Simulation summary

At the DFT-r2SCAN level, MnSnBi in Fmmm (-0.75% biaxial strain in the (010) plane) shows a density of states N(E) averaged over approximately E_F ± 0.2 eV of 0.566 states/eV per atom, a spin polarisation near the Fermi level of -31.37 % and a maximum spin magnetic moment on a single atom of 3.656 Bohr magnetons.
At the SCAN level, Ge1 Si5 W3 in Fmm2 (at 16 GPa) (remark: doubtful: the average over energy may be far from the value at the Fermi level itself, and can even change the other way) shows a density of states N(E) averaged over approximately E_F ± 0.2 eV of 0.064 states/eV per atom.
According to SCAN, double perovskite Ba2CoMoO6 (remark: doubtful: the cell's symmetry or starting geometry may have kept it from a lower structure) has a density of states N(E) averaged over approximately E_F ± 0.2 eV of 0.468 states/eV per atom.
According to DFT (LDA), S3 Se1 W1 Zr1 in P3m1 (ε_biax = -1.2% in the (0001) plane) (remark: doubtful) has a density of states N(E) averaged over approximately E_F ± 0.2 eV of 0.195 states/eV per atom.
At the DFT-PBEsol level, ordered Sc2OsIn0.5Al0.5 in Pmmm shows a density of states N(E) averaged over approximately E_F ± 0.2 eV of 0.333 states/eV per atom.
At the DFT (LDA) level, Co1 Ge2 Ni1 in P21 shows a density of states N(E) averaged over approximately E_F ± 0.2 eV of 0.502 states/eV per atom.
At the DFT-PBEsol level, Nb3ZrCN3 in Pm (+1.2% biaxial strain in the (001) plane) shows a density of states N(E) averaged over approximately E_F ± 0.2 eV of 0.408 states/eV per atom, an energy difference ΔE with respect to the unstrained lattice of 6.080 meV atom⁻¹ and a mean in-plane stress σ_∥ (positive = tensile) of 7.479 GPa.
At the optB88-vdW level, Al4 N3 Sb1 in Cm (lattice fixed to that of Al4AsN3) shows a density of states N(E) averaged over approximately E_F ± 0.2 eV of 0.149 states/eV per atom.
At the revTPSS level, RbLaCuO3 in Imm2 (at 4 GPa) shows a density of states N(E) averaged over approximately E_F ± 0.2 eV of 0.146 states/eV per atom.
According to MS2, Ca3Pb in Pm-3m (-2% biaxial strain in the (110) plane) (remark: doubtful: the average over energy may be far from the value at the Fermi level itself, and can even change the other way) has a density of states N(E) averaged over approximately E_F ± 0.2 eV of 0.244 states/eV per atom and a Fermi velocity averaged over the Fermi surface of 1.783 10⁵ m/s.
At the LAK level, Mo1 N1 Ti1 in I-4m2 (+1.6% biaxial strain parallel to (001), zero out-of-plane strain) shows a density of states N(E) averaged over approximately E_F ± 0.2 eV of 0.508 states/eV per atom.
According to DFT-PBE, HfMo3N4 in P-3m1 (-4.5% biaxial strain in the (0001) plane, other dimensions held) has a density of states N(E) averaged over approximately E_F ± 0.2 eV of 0.334 states/eV per atom, an energy difference ΔE with respect to the unstrained lattice of 105.8 meV atom⁻¹ and a mean in-plane stress σ_∥ (positive = tensile) of -39.47 GPa.